[DFT (PBE)] Mn3PtNi8 in P4/mmm: a-axis length = 3.630 Å, c = 10.77 Å
[PBE+D3(BJ)] W3MoS8 in Cm, sheet, 2 layers: cleaving energy = 0.58 J m-2
[DFT (PBEsol)] ScInSiGeO₇ in P1: a-axis length = 4.829 Å, length of lattice vector b = 5.437 Å, c = 5.442 Å
[DFT (PBEsol)] CoFe, film with its surfaces parallel to the (110) planes, around 10 angstroms thick, outermost iron swapped out for platinum: density of states within about 0.2 eV of the Fermi energy = 0.914 states/eV per atom, spin polarisation near the Fermi level = -55.07 %, highest spin magnetic moment among all atomic sites = 2.749 μ_B
[r2SCAN+D3(BJ)] BiTeI in P6₃mc, S_I, substituted fraction x = 1/8: a-axis length = 4.329 Å, c = 13.98 Å, average distance from the dopant site to its 3 nearest neighbors = 2.781 Å, ΔV_atom/V_atom = -2.139 %
[r2SCAN meta-GGA] Li3Cl2Br in C2/m, S substituting for Br, 1 in 5: calculated maximum gap around the Fermi energy = 4.780 eV
[SevenNet-0 (machine-learned potential)] In₂GaAlN₄ in P3m1, Sn_Al, substituted fraction x = 1/4: energy of substitution = 2.55 eV
[DFT (PBEsol)] Al₄SiO₈ in C2/m: ΔHf = -3.04 eV atom⁻¹
[r2SCAN meta-GGA] Ag₃NbTe₂S₂ in Cmm2: V/N = 30.0 Å³/atom
[WC] Pd₆Si₂Ge in P6̄: density of states within about 0.4 eV of the Fermi energy = 0.229 states/eV per atom
[DFT (PBE)] VO2, (001) film, about 7 Å thick, with Mn for the outermost V: net magnetization = 0.60 μ_B/atom
[DFT (PBE)] (010)-oriented Fe₂GaN₃ surface in Imm2, 9.4-Å-thick slab (remark: doubtful): work function Φ = 5.59 eV
[DFT (PBEsol)] δ-Ni₂Si: density of states within about 0.4 eV of the Fermi energy = 0.419 states/eV per atom
[LAK] Ge₃Si₃N₈ in P6̄, O_N (next to 3 Si), substituted fraction x = 1/16 (remark: doubtful: it includes the strain energy of another functional's geometry): energy of substitution = 0.89 eV
[DFT (PBE)] TiSi5C6 in P3m1, Sc substituting for Ti, 1 in 4: cell spin magnetic moment = 0.913 μ_B, highest spin magnetic moment among all atomic sites = 0.106 μ_B
[DFT (PBEsol)] AuCu, (110) film, about 10 Å thick (remark: doubtful): density of states within about 0.2 eV of the Fermi energy = 0.368 states/eV per atom